DFT results

Q: What does GGA-PBE give for the (001) facet of tungsten molybdenum silicide W2MoSi6 [Immm] (9.7 Å film)?
A: The mean nearest-neighbour (NN) spacing is 2.572 Å, the film thickness (nucleus to nucleus) is 7.980 Å and the minimum interatomic distance is 2.533 Å.